Calculated properties

Formula, Symmetry, Method, E_f [eV per atom]
orthorhombic Bi12DyFe4, "Immm, no. 71", GGA-PBE, 0.10
tetragonal LuO4Ta, "P-4m2, no. 115", r²SCAN, -3.35